Simulation summary

rev-vdW-DF2 run on H2S adsorbed on TiN(111), with a full layer of O in the places of the next N, and H on one O in three, coverage 1.08 per nm², intact (remark: not checked against measurements; an idealized termination) finished: adsorption energy E_ads (negative = exothermic) = -0.47 eV